DFT-r2SCAN gives a Ga atom (bonded to 5 O; 3.71 Å from the defect) at interstitial H (charge +1; as a hydroxyl; nearest metals Ga at 2.5 Å, Zn at 2.6 Å, Zn at 2.7 Å, In at 2.7 Å and Zn at 3.1 Å) in amorphous InGaZnO4 (remark: such values missed their lab check; a learned potential made the glass) a ⁷¹Ga quadrupolar coupling constant C_Q of 16.2 MHz and a ηQ of 0.54.